According to r2SCAN+rVV10, a neutral vacant O site (Va_{O}) (site 3 of 3) in monoclinic VHf₃O₈ (space group C2/m) (supercell size: 36 atoms) has a net spin moment of the cell of 5 μB and a largest spin moment on one atom of 1.568 μB.
According to DFT-r2SCAN, Sn on the As site (Sn_{As}) (site 2 of 3) in monoclinic In₆NAs₅ (space group Cm) (substituted fraction x = 1/15) (remark: doubtful: the moment doesn't fit the electron count, so bands are partly filled on this k-mesh) has a net spin moment of the cell of 0.871 μB and a largest spin moment on one atom of 0.180 μB.
At the DFT (LDA) level, Cr on the Ag site (Cr_{Ag}) (site 1 of 2) in orthorhombic Ag₃PS₄ (silver thiophosphate) (space group Pmn2₁) (substituted fraction x = 1/12) shows a net spin moment of the cell of 5 μB and a largest spin moment on one atom of 4.122 μB.
At the optPBE-vdW level, a neutral native Cl interstitial (Clᵢ) in rhombohedral LuNa₃Cl₆ (space group R3̄) (supercell size: 30 atoms) shows a net spin moment of the cell of 1 μB and a largest spin moment on one atom of 0.357 μB.
According to r2SCAN+D3(BJ), Au substituting for Mg in MgTa2O6 (space group P42/mnm) (1 in 4) has a net spin moment of the cell of 1 μB and a largest spin moment on one atom of 0.534 μB.
At the r2SCAN+rVV10 level, Sn substituting for Sb (next to 1 Al and 3 In) in InAlAsSb (space group R3m) (1 in 8) (remark: doubtful: the moment doesn't fit the electron count, so bands are partly filled on this k-mesh) shows a net spin moment of the cell of 0.555 μB and a largest spin moment on one atom of 0.088 μB.
At the DFT-HSE06 level, a neutral Sn interstitial in K2CdSn (space group Cmcm) (32-atom cell) shows a net spin moment of the cell of 0.000 μB and a largest spin moment on one atom of 0.000 μB.
According to DFT-PBEsol, B on the C site (B_{C}) in trigonal PtK₂C₆N₆ (space group P3̄1m) (substituted fraction x = 1/18) has a net spin moment of the cell of 1 μB and a largest spin moment on one atom of 0.383 μB.
According to LDA+U, Ge on the vanadium site (Ge_{V}) in orthorhombic Mg₃V₂O₈ (magnesium orthovanadate) (space group Cmce) (substituted fraction x = 1/4) has a net spin moment of the cell of 1 μB and a largest spin moment on one atom of 0.295 μB.
At the DFT-PBEsol level, a neutral vacant Ga site (Vac_{Ga}) (site 4 of 4) in monoclinic AlGa₂P₃ (space group Pm) (supercell size: 24 atoms) (remark: doubtful) shows a net spin moment of the cell of 0.404 μB and a largest spin moment on one atom of 0.070 μB.
At the DFT-PBEsol level, a neutral vacant Rb site (Vac_{Rb}) in monoclinic AlRbS₂ (space group C2) (supercell size: 32 atoms) (remark: doubtful) shows a net spin moment of the cell of 0.115 μB and a largest spin moment on one atom of 0.016 μB.
At the Hartree-Fock level, Ga on the Hg site (Ga_{Hg}) (site 2 of 2) in trigonal Hg₂Cd₄Se₅Te (space group P3m1) (substituted fraction x = 1/6) (remark: doubtful) shows a net spin moment of the cell of 0.000 μB and a largest spin moment on one atom of 0.000 μB.
At the DFT-PBEsol level, S on the O site (S_{O}) (next to 2 Ni) in cubic Ni₂Y₂O₇ (space group Fd3̄m) (substituted fraction x = 1/28) (remark: doubtful: the moment doesn't fit the electron count, so bands are partly filled on this k-mesh) shows a net spin moment of the cell of 3.318 μB and a largest spin moment on one atom of 0.588 μB.
At the LDA+U level, Fe on the Ti site (Fe_{Ti}) in 1T-titanium disulfide (x_Fe = 25%) (remark: doubtful: the moment doesn't fit the electron count, so bands are partly filled on this k-mesh) shows a net spin moment of the cell of 4.346 μB and a largest spin moment on one atom of 3.618 μB.
According to r2SCAN+D3(BJ), Sb on the S site (Sb_{S}) in trigonal ordered GaTe₀.₂₅Se₀.₅S₀.₂₅ (space group P3m1) (substituted fraction x = 1/4) (remark: doubtful: the moment doesn't fit the electron count, so bands are partly filled on this k-mesh) has a net spin moment of the cell of 0.779 μB and a largest spin moment on one atom of 0.124 μB.
At the DFT (LDA) level, Cr on the Re site (Cr_{Re}) (next to 3 Re, 1 S, 3 Se and 2 Te) in triclinic ordered ReS₀.₅SeTe₀.₅ (space group P1̄) (substituted fraction x = 1/12) shows a net spin moment of the cell of 0.996 μB and a largest spin moment on one atom of 0.982 μB.
At the DFT-r2SCAN level, Zn on the Ni site (Zn_{Ni}) (site 1 of 5) in tetragonal Ni₁₄CrNb (space group P4/mmm) (substituted fraction x = 1/28) (remark: doubtful) shows a net spin moment of the cell of 13.47 μB.
At the r2SCAN+rVV10 level, As on the S site (As_{S}) (site 4 of 4) in orthorhombic MnY₂S₄ (space group Cmc2₁) (substituted fraction x = 1/16) (remark: not the ground state) shows a net spin moment of the cell of 19 μB and a largest spin moment on one atom of 4.470 μB.
At the r2SCAN+SOC level, W substituting for Ge in GeAs2Te4 (space group R-3m) (1 in 4) (remark: doubtful: the moment doesn't fit the electron count, so bands are partly filled on this k-mesh) shows a net spin moment of the cell of 3.249 μB, a largest spin moment on one atom of 1.902 μB and a largest orbital moment on one atom, in size of 0.080 μB.
At the DFT-PBEsol level, W on the Cu site (W_{Cu}) in delafossite CuYO₂ (space group R3̄m) (substituted fraction x = 1/13) shows a net spin moment of the cell of 1 μB and a largest spin moment on one atom of 0.257 μB.
At the DFT-r2SCAN level, a neutral vacant N site (Vac_{N}) (next to 2 Ta) in orthorhombic TaLa₂N₃O (space group Immm) (supercell size: 35 atoms) (remark: doubtful) shows a net spin moment of the cell of 0.109 μB and a largest spin moment on one atom of 0.011 μB.
According to DFT-PBEsol, As on the Se site (As_{Se}) in orthorhombic SnAuScS₂Se (space group Cmcm) (substituted fraction x = 1/6) (remark: doubtful) has a net spin moment of the cell of 0.159 μB and a largest spin moment on one atom of 0.030 μB.
At the PBEsol+SOC level, Pd on the Co site (Pd_{Co}) in orthorhombic Co₂RhRb₂S₄ (space group Fmmm) (substituted fraction x = 1/8) shows a net spin moment of the cell of 10.99 μB, a largest spin moment on one atom of 1.093 μB and a largest orbital moment on one atom, in size of 0.121 μB.
At the r2SCAN+rVV10 level, Se on the O site (Se_{O}) in tetragonal spinel GeCu₂O₄ (substituted fraction x = 1/16) shows a net spin moment of the cell of 0.000 μB and a largest spin moment on one atom of 0.676 μB.
According to DFT-r2SCAN, B on the Si site (B_{Si}) in monoclinic SiWO₅ (space group C2/c) (substituted fraction x = 1/4) has a net spin moment of the cell of 1 μB and a largest spin moment on one atom of 0.087 μB.
According to HSE06+D3(BJ), P on the Se site (P_{Se}) (site 5 of 7) in monoclinic ordered VSnS₀.₅Se₃.₅ (space group Cm) (x_P = 7.14%) has a net spin moment of the cell of 3.619 μB and a largest spin moment on one atom of 1.500 μB.
According to DFT-PBEsol, neutral antisite Cr on the P sublattice (Cr_{P}) in triclinic VCrP₂O₈F₂ (space group P1̄) (supercell size: 28 atoms) has a net spin moment of the cell of 7 μB and a largest spin moment on one atom of 2.225 μB.
According to DFT-PBEsol, Ni on the Bi site (Ni_{Bi}) (site 2 of 2) in triclinic bismuth tantalate (x_Ni = 25%) has a net spin moment of the cell of 1 μB and a largest spin moment on one atom of 0.582 μB.
At the DFT-PBEsol level, neutral antisite Zr on the Rh sublattice (Zr_{Rh}) in cubic RhZrAs (space group F4̄3m) (supercell size: 24 atoms) shows a net spin moment of the cell of 3.074 μB and a largest spin moment on one atom of 0.726 μB.
At the DFT-r2SCAN level, Ir on the Ca site (Ir_{Ca}) in K2NiF4-type dicalcium silicate (substituted fraction x = 1/10) shows a net spin moment of the cell of 1 μB and a largest spin moment on one atom of 0.824 μB.
According to DFT-r2SCAN, Pb on the Al site (Pb_{Al}) (4-fold site) in theta-aluminum oxide (space group C2/m) (substituted fraction x = 1/16) has a net spin moment of the cell of 1 μB and a largest spin moment on one atom of 0.185 μB.
At the DFT (LDA) level, a neutral vacant Sc site (Vac_{Sc}) (site 1 of 2) in monoclinic ordered YSc₀.₅In₀.₅N₂ (space group C2/m) (supercell size: 32 atoms) shows a net spin moment of the cell of 2.938 μB and a largest spin moment on one atom of 0.476 μB.